DFT results

alpha-cristobalite SiO2 (101), slab thickness = 8.2 Å
functional: DFT-PBEsol
γ_surf: 0.99 J/m2
measured: SiO2 (amorphous): mean surface energy = 0.26 J/m² (296 K, total surface energy, anhydrous, heat of solution)

VF3 (space group Pm-3m), neutral V interstitial, 32-atom cell
functional: r²SCAN-L
density of states within about 0.4 eV of the Fermi energy: 0.688 states/eV per atom
degree of spin polarisation around E_F: 100 %
cell spin magnetic moment: 21 μ_B
highest spin moment of any atom: 2.851 μ_B

monoclinic KHfO3 (010) (space group C2/c), slab thickness = 11.4 Å
functional: DFT-r2SCAN
calculated lowest direct band-gap energy E_dir: 0.208 eV

ScPd9Ag2 (space group P4/mmm), neutral Sc-on-Pd antisite (site 3 of 4), 24-atom cell
functional: OFR2
density of states within about 0.4 eV of the Fermi energy: 0.702 states/eV per atom